Simulation summary

Within spin-polarized r2SCAN+rVV10 on geometries relaxed without spin, a ferroelectric Pca2_1 ZrO$_2$(001) film sandwiched between O-terminated RuO$_2$(100) electrodes under short-circuit conditions (8 cation planes thick, rutile RuO2 strained to fit the film, abrupt single-domain model, polarization counted from cubic fluorite, polarized from bottom to top, with one O moved from the film's outermost layer into the electrode at the bottom interface, one per 80 Å², neutral cell) (remark: the same calculation in r2SCAN+rVV10 missed its lab check; an electrode reconstructed; an energy is sensitive to spin; includes a change in the film far from the defect; the film's middle turned into the tetragonal phase) is found to have an O transfer energy from the film into the electrode of 5.12 eV.

Within PBEsol with a finer k-mesh on r2SCAN+rVV10 geometries, an IrAl(110)/Pca2_1-ZrO$_2$(001)/IrAl(110) heterostructure under short-circuit boundary conditions (8 cation planes thick, CsCl-type IrAl strained to fit the film, abrupt single-domain model, polarization counted from cubic fluorite, polarized from bottom to top, with one O moved from the film's outermost layer into the electrode at the top interface, one per 80 Å², neutral cell) (remark: the same calculation in r2SCAN+rVV10 missed its lab check) is found to have an O transfer energy from the film into the electrode of 3.13 eV.

a RuAl(110)/Pca2_1-HfO$_2$(001)/RuAl(110) heterostructure under short-circuit boundary conditions (8 cation planes thick, CsCl-type RuAl strained to fit the film, abrupt single-domain model, polarization counted from cubic fluorite, polarized from bottom to top, with one O moved from the film's outermost layer into the electrode at the bottom interface, one per 79 Å², neutral cell) was studied in spin-polarized r2SCAN+rVV10 on geometries relaxed without spin (remark: the same calculation in r2SCAN+rVV10 missed its lab check), where its O transfer energy from the film into the electrode equals 2.22 eV.

Within spin-polarized r2SCAN+rVV10 on geometries relaxed without spin, a ferroelectric Pca2_1 HfO$_2$(001) film sandwiched between O-terminated RuO$_2$(100) electrodes under short-circuit conditions (8 cation planes thick, rutile RuO2 strained to fit the film, abrupt single-domain model, polarization counted from cubic fluorite, polarized from bottom to top, with one O moved from the film's outermost layer into the electrode at the top interface, one per 79 Å², neutral cell) (remark: the same calculation in r2SCAN+rVV10 missed its lab check; an electrode reconstructed; an energy is sensitive to spin) is found to have an O transfer energy from the film into the electrode of 5.82 eV.

Within RPBE on r2SCAN+rVV10 geometries, a RhAl(110)/Pca2_1-ZrO$_2$(001)/RhAl(110) heterostructure under short-circuit boundary conditions (8 cation planes thick, CsCl-type RhAl strained to fit the film, abrupt single-domain model, polarization counted from cubic fluorite, polarized from bottom to top, with one O moved from the film's outermost layer into the electrode at the top interface, one per 80 Å², neutral cell) (remark: the same calculation in r2SCAN+rVV10 missed its lab check; an electrode reconstructed; the defect may be spread over several sites; includes a slide or shear of the stack) is found to have an O transfer energy from the film into the electrode of 2.82 eV.

a shorted capacitor of polar (Pca21) HfO2 (001) between O-ended IrO2(100) electrodes (8 cation planes thick, rutile IrO2 strained to fit the film, abrupt single-domain model, polarization counted from cubic fluorite, polarized from bottom to top, with one O moved from the film's outermost layer into the electrode at the top interface, one per 79 Å², neutral cell) was studied in PBEsol on r2SCAN+rVV10 geometries (remark: the same calculation in r2SCAN+rVV10 missed its lab check; the electrode is strained by up to 5.1%; the film became distorted at an interface), where its O transfer energy from the film into the electrode equals 5.82 eV.

a ferroelectric o-phase (Pca21) ZrO$_2$ (001) layer between two grounded Pt (110) contacts (8 cation planes thick, fcc Pt strained to fit the film, abrupt single-domain model, polarization counted from cubic fluorite, polarized from bottom to top, with one O moved from the film's outermost layer into the electrode at the top interface, one per 80 Å², neutral cell) was studied in LDA on r2SCAN+rVV10 geometries (remark: the same calculation in r2SCAN+rVV10 missed its lab check; the electrode is strained by up to 5.3%; an electrode reconstructed; the defect may be spread over several sites; includes a change in the film far from the defect), where its O transfer energy from the film into the electrode equals 2.88 eV.

a shorted capacitor of polar (Pca21) Hf0.5Zr0.5O2 (001) between ZrN(001) electrodes (8 cation planes thick, ordered alloy, rock-salt ZrN strained to fit the film, abrupt single-domain model, polarization counted from cubic fluorite, polarized from bottom to top, with one O moved from the film's outermost layer into the electrode at the bottom interface, one per 53 Å², neutral cell) was studied in PBEsol on r2SCAN+rVV10 geometries (remark: the same calculation in r2SCAN+rVV10 missed its lab check; the defect may be spread over several sites; includes a slide or shear of the stack; includes the electrode's rearranging), where its O transfer energy from the film into the electrode equals 3.30 eV.